First-principles data

r2SCAN+rVV10 predicts that one iron atom on free-standing monolayer 1H-MoSe₂ with a vacancy of one molybdenum and three of its selenium neighbours (cut from the upper face) (where it lands from below) has a Bader effective charge of Fe, positive for electron loss of 0.61 e, a m_Hirshfeld(Fe) of 2.88 μ_B, a N↑ − N↓ of 2 μ_B, a minimum Fe–Se separation of 2.34 angstrom and a minimum Fe–Mo separation of 3.02 angstrom.
DFT-r2SCAN predicts that Fe migration by the vacancy mechanism in TiAlN2 in I41/amd (an ordered alloy, on N's site, paired with a vacancy of N) has a Bader charge on Fe at the saddle point of -1.57 e, a magnetic moment of Fe at the transition state of 0.02 μ_B, a relaxation volume at the saddle point of 15.1 Å3, a closest Fe-N contact in the saddle-point configuration of 1.86 angstrom, a closest Fe-Ti contact in the saddle-point configuration of 2.05 angstrom and a closest Fe-Al contact in the saddle-point configuration of 2.22 angstrom.
DFT-r2SCAN predicts that Fe migration by the vacancy mechanism in AuAl2 in Fm-3m (on Al's site, paired with a vacancy of Al) has a Bader charge on Fe at the saddle point of 0.56 e, a magnetic moment of Fe at the transition state of 3.18 μ_B, a relaxation volume at the saddle point of -0.1 Å3, a closest Fe-Au contact in the saddle-point configuration of 2.61 angstrom and a closest Fe-Al contact in the saddle-point configuration of 2.83 angstrom.
DFT-r2SCAN gives the Fe interstitial (Feᵢ) in W₂N in I4₁/amd, tetragonal a QTAIM atomic charge q(Fe) of -0.83 e, an atomic magnetic moment of iron of 0 μ_B, a defect relaxation volume of 14.0 Å3 and a nearest Fe–W separation of 2.10 angstrom.